DFT results

* Mo3W2Nb [Cmmm, #65]: r²SCAN+D3(BJ)-ATM N(E) within ~0.2 eV of EF 0.444 states/eV per atom
* Al2Y6O(111) slab [Fm-3m, #225], 5.5 Å thick film: DFT (r2SCAN) N(E) within ~0.2 eV of EF 1.119 states/eV per atom
* GaNiMgSr [R3m, #160]: DFT (PBEsol) N(E) within ~0.2 eV of EF 0.583 states/eV per atom, mean magnitude of the group velocity on the Fermi surface 4.960 10⁵ m/s, polycrystalline shear modulus in the Voigt-Reuss-Hill approximation 22.79 GPa, modulus of elasticity (Hill average) 58.10 GPa, c11 105.7 GPa, c12 38.55 GPa
* Co5Si(101) slab [P4/mmm, #123], 9.9 Å thick film: DFT (LDA) N(E) within ~0.2 eV of EF 1.037 states/eV per atom, spin polarisation of the electronic states near the Fermi level -51.72 %, largest local magnetic moment (spin contribution) 1.823 Bohr magnetons
* SnBiSe3 [P21/m]: WC N(E) within ~0.2 eV of EF 0.388 states/eV per atom
* NiAu8 [I4/mmm], (001) surface, 4.0 Å film: PBEsol+SOC (remark: doubtful) N(E) within ~0.2 eV of EF 0.594 states/eV per atom
* Pt3Mg(111) slab [Pm-3m, #221], 6.8 Å thick film: hybrid DFT (HSE06) N(E) within ~0.2 eV of EF 0.788 states/eV per atom
* BiTeSe4 [P2/m, #10], two-dimensional crystal, 1 ML: HSE06+D3(BJ) N(E) within ~0.2 eV of EF 0.411 states/eV per atom
* Ta2Nb2Mn [I4/mmm], (110) surface, 8.9 Å film: DFT (r2SCAN) N(E) within ~0.2 eV of EF 1.011 states/eV per atom
* Mo3V3Sb2 [R32, #155]: hybrid DFT (HSE06) N(E) within ~0.2 eV of EF 0.536 states/eV per atom
* AgZr2Hf(110) slab [P4/mmm, #123], 6.7 Å thick film: DFT (PBEsol) N(E) within ~0.2 eV of EF 1.556 states/eV per atom
* TiAlV2C4 [C2/m], (010) surface, 7.4 Å film: HSEsol N(E) within ~0.2 eV of EF 0.245 states/eV per atom
* WTa8(100) slab [I4/mmm, #139], 19.6 Å thick film: hybrid DFT (HSE06) N(E) within ~0.2 eV of EF 0.736 states/eV per atom
* ZnMn2O6(11-20) slab [P-31m, #162], 9.6 Å thick film: vdW-DF-cx N(E) within ~0.2 eV of EF 0.370 states/eV per atom, spin polarisation of the electronic states near the Fermi level 99.87 %, largest local magnetic moment (spin contribution) 2.326 Bohr magnetons
* Ba2AgSi [R3m], (11-20) surface, 6.8 Å film: DFT (LDA) N(E) within ~0.2 eV of EF 0.495 states/eV per atom
* AlNiCo2 [I-4m2, #119]: mBEEF N(E) within ~0.2 eV of EF 0.631 states/eV per atom, mean magnitude of the group velocity on the Fermi surface 3.328 10⁵ m/s, spin polarisation of the electronic states near the Fermi level -51.82 %, largest local magnetic moment (spin contribution) 1.782 Bohr magnetons
* BaPd2InAl [P4/nmm], (100) surface, 9.1 Å film: r²SCAN+rVV10 N(E) within ~0.2 eV of EF 0.593 states/eV per atom
* SnNi2Ce2(010) slab [Immm, #71], 11.5 Å thick film: DFT (r2SCAN) N(E) within ~0.2 eV of EF 1.085 states/eV per atom, spin polarisation of the electronic states near the Fermi level 65.17 %, largest local magnetic moment (spin contribution) 0.960 Bohr magnetons
* WAl [P4/nmm], (101) surface, 11.3 Å film: rev-vdW-DF2 N(E) within ~0.2 eV of EF 0.467 states/eV per atom
* RuTa2N3(10-10) slab [P-62m, #189], 17.7 Å thick film: hybrid DFT (HSE06) N(E) within ~0.2 eV of EF 0.288 states/eV per atom
* InPtMg(110) slab [F-43m, #216], 11.1 Å thick film: mBEEF N(E) within ~0.2 eV of EF 0.474 states/eV per atom
* CeTeCl(001) slab [P4/nmm, #129], 8.1 Å thick film: DFT (PBEsol) N(E) within ~0.2 eV of EF 2.599 states/eV per atom, spin polarisation of the electronic states near the Fermi level 99.76 %, largest local magnetic moment (spin contribution) 0.989 Bohr magnetons
* VMo [Pm-3m], (110) surface, 10.7 Å film: hybrid DFT (HSE06) N(E) within ~0.2 eV of EF 0.685 states/eV per atom
* V8Mo [I4/mmm]: DFT (r2SCAN) N(E) within ~0.2 eV of EF 1.460 states/eV per atom
* PdMoV2, (110) surface slab, ~11 Å thick, outermost Pd replaced by Pt: DFT (PBEsol) N(E) within ~0.2 eV of EF 1.050 states/eV per atom
* Cu2NiIr(110) slab [P4mm, #99], 7.4 Å thick film: MGGAC N(E) within ~0.2 eV of EF 0.910 states/eV per atom
* ZnAgPtSc, (110) surface slab, with a thickness of about 9 Å: hybrid DFT (HSE06) (remark: doubtful) N(E) within ~0.2 eV of EF 0.347 states/eV per atom
* orthorhombic CuSrO2(100) slab, 7.2 Å thick film: HISS N(E) within ~0.2 eV of EF 0.219 states/eV per atom
* Pt2Ru5(010) slab [Immm, #71], 9.5 Å thick film: r²SCAN+SOC N(E) within ~0.2 eV of EF 1.224 states/eV per atom
* AlK2F6, (10-10) surface slab, thickness t ≈ 10 Å (ordered-cell indices): hybrid DFT (HSE06) N(E) within ~0.2 eV of EF 0.737 states/eV per atom
* Cu2Au8Mn(001) slab [C2/m, #12], 12.1 Å thick film: BEEF-vdW N(E) within ~0.2 eV of EF 0.336 states/eV per atom, spin polarisation of the electronic states near the Fermi level -10.40 %, largest local magnetic moment (spin contribution) 4.019 Bohr magnetons
* orthorhombic FeB4: DFT (LDA) N(E) within ~0.2 eV of EF 0.368 states/eV per atom